SiO/Ru(10-15)
functional: rev-vdW-DF2
nearest surface Ru distance from adsorbate O: 2.19 Å
nearest surface Ru distance from adsorbate Si: 2.38 Å
intramolecular O–Si bond length of the adsorbed species: 1.67 Å